Simulation summary

Formula & Case & Theory & Remark & log10 uptake-rate ratio, Mo(110) over SiO2, at 150 °C (lower bound) & log10 uptake-rate ratio, Mo(110) over SiO2, at 250 °C (lower bound) & log10 uptake-rate ratio, Mo(110) over SiO2, at 350 °C (lower bound) & Upper limit of log10(R_Mo(110)/R_SiO2) for uptake at 150 °C & Upper limit of log10(R_Mo(110)/R_SiO2) for uptake at 250 °C & Upper limit of log10(R_Mo(110)/R_SiO2) for uptake at 350 °C \\
\hline
bare molybdenum(110) versus amorphous SiO2, OH coverage 4.1 nm⁻² & initial uptake of HfCl4 after the inhibitor ethanol (100 Pa; a layer with a one-molecule gap in each cell wherever it stays), precursor partial pressure 10 Pa & transition-state theory on optB88-vdW//r²SCAN+rVV10 (no better than guessing on published processes) & r2SCAN+rVV10 missed its lab check on sticking probabilities; first steps on ideal surfaces, not a film's selectivity; one patch of a glass that a learned potential made; the limits are for a further step that takes 1 s or no time; the slab has a lower form; this approach missed its lab check on selectivity; uptake on Mo(110) is rough & -13.3 & -14.0 & -14.4 & -7.0 & -6.4 & -5.9 \\